Calculated properties

At the r2SCAN+rVV10//rev-vdW-DF2 level, the reaction Ti(N(CH3)2)3(Cp)* → Ti(N(CH3)2)3* + (Cp)* on Al-terminated γ-TiAl(110) (remark: this method puts whole depositions too far uphill; the slab's lower magnetic state isn't used) shows an energy change of the surface reaction, each species adsorbed on its own of -1.02 eV. According to transition-state theory on optB88-vdW//r2SCAN+rVV10, HfCl4 adsorbed on a full inhibitor layer of bis(dimethylamino)dimethylsilane (bound by SiMe2(NMe2)2 + H* → SiC4H12N* + C2H7N; 1.8 per nm²) on amorphous Al₂O₃ with 7.2 OH per 100 Å² of surface (surface cell area 1.11 nm²) (remark: not checked against measurements; one patch of a glass that a learned potential made; the slab has a lower form; with estimated vibrations) has an Arrhenius activation energy for molecular desorption (250 °C) of 1.18 eV, a common logarithm of k_des in s⁻¹ for the molecularly adsorbed species leaving intact at 150 °C of 4.6, a common logarithm of k_des in s⁻¹ for the molecularly adsorbed species leaving intact at 250 °C of 7.3 and a common logarithm of k_des in s⁻¹ for the molecularly adsorbed species leaving intact at 350 °C of 9.2. At the rev-vdW-DF2 level, the elementary step cyclo[CH(O)CHCHCHCHCHCHCH]* + O* -> cyclo[C(O)CHCHCHCHCHCHCH]* + OH* on the Cu(111) surface (remark: not checked against measurements) shows an energy change of the surface reaction, each species adsorbed on its own of -1.11 eV. According to PBE0-D3(BJ)//ωB97X-D3(BJ), the reactant complex of the gas-phase abstraction Ir(EtCp)(chd) + OH → Ir(cyclo[CH2CHCHCHCHCH])(EtCp) + H2O (doublet; chd: 1,3-cyclohexadiene) (remark: not checked against measurements) has a relative enthalpy at 298 K (vs. separated reactants) of -110.4 kJ/mol. At the LAK ΔSCF on r2SCAN geometries level, an O atom (neighbours Zn at 2.05 Å (which has 4 O), In at 2.15 Å (6 O), In at 2.17 Å (6 O), In at 2.20 Å (3 O); 3.39 Å from the defect) at an O vacancy (charge 0; the missing O was bonded to 1 In and 2 Ga; nearest metals In at 1.5 Å, Ga at 1.7 Å, Ga at 2.8 Å, Zn at 3.2 Å and Zn at 3.3 Å) in amorphous multicomponent oxide with In, Ga and Zn cations in a mole ratio of 2:1:1 (remark: not checked against measurements; a learned potential made the glass) shows an O 1s core-level shift (CLS) from the mean O binding energy in the pristine film of -0.20 eV. At the HSE06 hybrid DFT level, a Nᵢ center in monoclinic hafnium oxide in P2₁/c, No. 14 (defect charge +2, electron spin 1/2, point symmetry ~C1) shows a total spin-up minus spin-down population of the Hf atoms of 0.01 electrons, a total spin-up minus spin-down population of the N atoms of 0.68 electrons and a total spin-up minus spin-down population of the O atoms of 0.31 electrons. According to r2SCAN meta-GGA, a Zn atom (bonded to 4 O; 3.59 Å from the defect) at interstitial H (charge +1; as a hydroxyl; nearest metals Zn at 2.3 Å, In at 2.6 Å, Ga at 2.6 Å, Zn at 2.7 Å and In at 3.0 Å) in InGaZnO₄ (amorphous, quench rate = 270 K/ps) (remark: not checked against measurements; a learned potential made the glass; without the cell's charged background, about 0.2 eV higher per unit of positive charge; with the core hole its sign may differ) has an initial-state chemical shift of the Zn 1s binding energy from its mean in the defect-free film of -0.54 eV and an initial-state Zn 1s core-level binding energy shift relative to the same atom in the defect-free structure of -0.32 eV. According to B2GP-PLYP-D3(BJ)//ωB97X-D3(BJ), the gas-phase dissociative electron attachment e⁻ + GaMeBr2 → GaBr2⁻ + CH3 (remark: not checked against measurements) has a 0 K thermochemical threshold energy of -0.02 eV. At the rev-vdW-DF2 level, solid C8H24O12Si8 (SMILES C[Si]12O[Si]3(C)O[Si]4(C)O[Si](C)(O1)O[Si]1(C)O[Si](C)(O2)O[Si](C)(O3)O[Si](C)(O4)O1) (molecular solid, space group: R3̄, formula units per primitive cell: 1) (remark: this method missed its lab check on differences between like compounds; probably too high, as the crystal has no thermal expansion or disorder) shows an entropy of sublimation at 298 K and 1 bar of 209 J/(mol K). At the LAK + defect scattering theory level, an Al_{Ag} center in cubic silver in Fm3̄m, No. 225 shows a specific residual resistivity (dilute limit) of 3.12 μΩ cm per at.%. At the unimolecular rate theory on ωB97M(2)//PBE0-D3(BJ) level, gaseous SiH3OCH3 (10 Pa diluted in 100 Pa N₂) (remark: the same calculation in ωB97M-V missed its lab check on main-group rates) shows a decadic logarithm of the overall unimolecular decomposition rate by single-step reactions, in s⁻¹, at 100 °C of -25.3, a decadic logarithm of the overall unimolecular decomposition rate by single-step reactions, in s⁻¹, at 200 °C of -17.1, a decadic logarithm of the overall unimolecular decomposition rate by single-step reactions, in s⁻¹, at 300 °C of -11.7, a decadic logarithm of the overall unimolecular decomposition rate by single-step reactions, in s⁻¹, at 400 °C of -7.9 and a temperature at which the total single-step unimolecular decomposition rate constant reaches 0.01 s⁻¹ of 650 °C. At the r2SCAN+rVV10 level, rutile-phase TiO₂ containing 2 Y in place of Ti and 1 vacant O site per 8 formula units (min-energy config. found, (001) film, 0% biaxial strain, SG Imm2, ideal rutile axes, a ≤ b) (remark: this method missed its lab check; r2SCAN+rVV10 missed a lab check of how strain shifts anatase's soft mode; undoped rutile TiO2 comes out much too soft) shows an a-axis soft-mode frequency of 251 1/cm, a b-axis soft-mode frequency of 251 1/cm, a c-axis soft-mode frequency of 123 1/cm, a soft-mode dielectric strength normalised to the sum over all polar phonons (E ∥ a) of 0.29, a soft-mode fraction of the ionic dielectric constant along b of 0.29 and a relative contribution of the soft mode to the lattice dielectric constant along c of 0.27. According to HSE06 hybrid DFT, the V_Pt center (V = vanadium) in free-standing monolayer PtSe₂ (1T polytype) (remark: the spin is unsure; may be a broken-symmetry spin state; such sites, shapes and spins missed their lab check) has a net spin polarization N_↑ − N_↓ in the +1 charge state of 0.0 μ_B. At the HSE06 on r2SCAN geometries level, an O atom (bonded to 1 In, 1 Ga and 1 Zn; 3.08 Å from the defect) at interstitial H (charge +1; as a hydroxyl; nearest metals In at 2.5 Å, In at 2.7 Å, Ga at 3.0 Å, In at 3.2 Å and In at 3.3 Å) in amorphous multicomponent oxide with In, Ga and Zn cations in a mole ratio of 1:4:1 (remark: such values missed their lab check; a learned potential made the glass) shows a ¹⁷O NMR quadrupolar coupling parameter C_Q of 5.46 MHz. According to PBEsol + defect scattering theory, a Ti_{Nb} center in hexagonal niobium disilicide in P6₂22, No. 180 (remark: not checked against measurements) has a direction-averaged residual resistivity per atomic percent in the dilute limit of 9.91 μΩ cm per at.%. At the scalar-relativistic ωB97M-V level, the copper–yttrium neutral-atom pair in isolation (lowest electronic state found, relative to the separated-atom limit) (remark: not checked against measurements) shows a two-body interaction energy at 0.25 Å separation of 11436.9 eV, a two-body interaction energy at 0.3 Å separation of 7390.1 eV, a two-body interaction energy at 0.35 Å separation of 4932.9 eV, a two-body interaction energy at 0.4 Å separation of 3443.6 eV, a two-body interaction energy at 0.45 Å separation of 2457.2 eV and a two-body interaction energy at 0.5 Å separation of 1792.3 eV. According to r2SCAN+rVV10, C₂H₆ on the Ge(100)-(2×1):Cl surface, one Cl on every dimer atom (coverage 0.78 × 10¹⁴ cm⁻², molecular state) has a Bader net charge on the adsorbed molecule or its fragments of 0.00 e and a change in vacuum level on adsorption of -0.02 eV. According to HSE06 on r2SCAN+rVV10 geometries, the perovskite compound BaTiO₃ ((110) film clamped to the lattice of SrRuO3, space group Amm2) (remark: not checked against measurements) has a theoretical band gap of 3.55 eV. According to HSE06-D3(BJ)//r2SCAN+rVV10, the reaction Mn(acac)2* → Mn vacancy + Mn(acac)2(g) at a top Mn atom (originally bonded to 5 Cl) on MnCl2(10-14) (1.58 nm² cell) (remark: not checked against measurements) has an E_des of the etch product of 2.48 eV. According to r2SCAN meta-GGA, Ag on Au's site in Au in Fm-3m has a relaxation volume in a 216-site supercell of -0.4 Å³, a separation between the defect atom and its nearest Au neighbour of 2.91 angstrom and a net atomic charge of the Ag defect atom from Bader analysis of 0.30 e. According to binary-encounter-Bethe (BEB) theory on Hartree-Fock orbitals with an ωB97M-V threshold, gaseous HfCp2F (name: bis(cyclopentadienyl)fluorohafnium) (remark: not checked against measurements; Hartree-Fock's electronic state may differ from DFT's) has a total EI cross section (8 eV) of 0.566 Å², a total EI cross section (10 eV) of 1.42 Å², a total EI cross section (12 eV) of 3.08 Å², a total EI cross section (15 eV) of 5.31 Å², a total EI cross section (20 eV) of 10.4 Å² and a total EI cross section (30 eV) of 18.2 Å². At the LAK on r2SCAN geometries level, an O atom (bonded to 2 Ga and 2 Zn; 3.19 Å from the defect) at an O vacancy (charge +2; the missing O was bonded to 1 Ga and 2 Zn; nearest metals Ga at 1.9 Å, Zn at 2.9 Å, Ga at 2.9 Å, Zn at 3.0 Å and Zn at 3.1 Å) in amorphous Ga-Zn-O with Ga:Zn = 2:1 (remark: such values missed their lab check; a learned potential made the glass) shows a ¹⁷O NMR quadrupolar coupling parameter C_Q of -2.59 MHz. At the B2GP-PLYP-D3(BJ)//ωB97X-D3(BJ) level, the gas-phase dissociation In(O)Me → InMe + O (remark: not checked against measurements) shows a bond cleavage energy at 0 K of 3.45 eV. According to r2SCAN+rVV10, SiHCl₃ on W(110) precovered with 0.5 ML O in threefold hollow sites, (2×1) cell (coverage 0.88 × 10¹⁴ cm⁻², molecular state) (remark: at best metastable, as a reacted form is lower in r2SCAN+rVV10) has a Bader net charge on the adsorbed molecule or its fragments of 0.01 e and an adsorbate-induced work-function shift, Δφ of -0.26 eV. According to DFT (PBEsol), 2-atom Mo cluster on the clean buckled-dimer Si(100)-p(2×2) surface (not reacted with the substrate) (remark: the same calculation in r2SCAN+rVV10 missed its lab check; may include a change of the surface itself; an atom lies within the surface; rests on an intact structure that is metastable against reacting with the surface) has an energy of the heaped or upright form less the flat-lying form of 1.08 eV. According to RPBE on r2SCAN geometries, amorphous Ru₅₀Ta₅₀ with one Ta atom replaced by Rh (averaged over the different sites) (remark: not checked against measurements; a learned potential made the glass; only 2 sites gave a value) has a substitution energy with bulk Rh and bulk Ta as reference states of -0.11 eV. According to r2SCAN+rVV10//rev-vdW-DF2, the reaction CH3CH(CH3)NCHCH* → CH3C(CH3)NCHCH* + H* on Si-terminated NiSi2(111) (remark: the same calculation in rev-vdW-DF2 missed its lab check) has a forward barrier Ea,fwd, referenced to the adsorbed reactant of 1.47 eV. According to HSE06//r2SCAN+rVV10, initially bare Si0.5Ge0.5(100), with buckled dimers (p(2×2)), after adsorbing 6.5 F per nm² (1.23 nm² supercell) (remark: a rebuilt layer, which a real surface needn't reach; one random arrangement of the alloy; r2SCAN+rVV10 missed its lab check on level shifts) has a valence band edge of the top half of the slab, referenced to the vacuum level of -6.16 eV and a local LUMO energy in the slab's upper half (vacuum level as zero) of -5.06 eV. At the PW6B95-D3(BJ)//ωB97X-D3(BJ) level, the gas-phase protolysis InCp + HCOOH → In(HCOO) + CpH (remark: the same calculation in ωB97M-V missed its lab check on activation energies) shows an enthalpy of activation at 298 K (singlet pathway, from separated reactants) of 49.1 kJ/mol. At the vdW-DF2 level, WF6 adsorbed on Ru(0001), with a quarter layer of O in hcp hollows (2×2) (coverage 0.99 per nm², intact) (remark: not checked against measurements; partly dissociated, with a bond stretched by over 18%; a bond of the surface opens) shows an energy of adsorption, negative when adsorption is favorable of -0.57 eV. At the ωB97M-V//ωB97X-D3(BJ) level, the gas-phase ion-pair formation e⁻ + GaMe(tBu) → Ga(tBu)⁺ + CH3⁻ + e⁻ (remark: not checked against measurements) shows a 0 K thermochemical threshold energy of 8.19 eV. According to ωB97X-D3(BJ), the gas-phase reaction Al(CH3CH(CH3)O)(CH3)2 + cyclo[OSiH2OSiH2] → Al(OSiH2OSiH2CH3)(CH3CH(CH3)O)(CH3) (second reactant: a molecular model of a siloxane ring of two Si; surface modeled: silica) has a first reactant's reacting Al–C bond length of 1.95 angstrom, a Mayer bond order (MBO) of the reactive Al–C bond in the first reactant of 1.08, a Hirshfeld partial charge on the Al atom of the first reactant of 0.61 e, a length of the reacting Si–O bond in the second reactant of 1.68 angstrom, a BO_Mayer(Si–O) of the reacting bond in reactant 2 of 1.06 and a Hirshfeld charge q(Si) at the reaction centre of the second reactant of 0.5 e.